crystal, system, method, remark, result
"t-ZrO2 (112) slab in vacuum (P42/nmc, 12 cation layers)", "pristine surface, indexed using lattice parameters 3.6, 3.6 and 5.2 Å", r2SCAN+rVV10, this method missed its lab check, "interlayer relaxation between cation layers 1 and 2 relative to the bulk (numbered from the surface, averaged over both faces) -16.2 %; interlayer relaxation between cation layers 2 and 3 relative to the bulk (numbered from the surface, averaged over both faces) 9.7 %; interlayer relaxation between cation layers 3 and 4 relative to the bulk (numbered from the surface, averaged over both faces) -1.6 %; interlayer relaxation between cation layers 4 and 5 relative to the bulk (numbered from the surface, averaged over both faces) 0.3 %; interlayer relaxation between cation layers 5 and 6 relative to the bulk (numbered from the surface, averaged over both faces) 0.1 %; interlayer relaxation between cation layers 6 and 7 relative to the bulk (numbered from the surface, averaged over both faces) -0.2 %"
"m-HfO2 (100) slab in vacuum (P21/c, 6 cation layers)", adsorbate-free (2 × 1) surface unit cell, r2SCAN+rVV10, this method missed its lab check, "interlayer relaxation between cation layers 1 and 2 relative to the bulk (numbered from the surface, averaged over both faces) -2.2 %; interlayer relaxation between cation layers 2 and 3 relative to the bulk (numbered from the surface, averaged over both faces) 0.2 %; interlayer relaxation between cation layers 3 and 4 relative to the bulk (numbered from the surface, averaged over both faces) -0.3 %"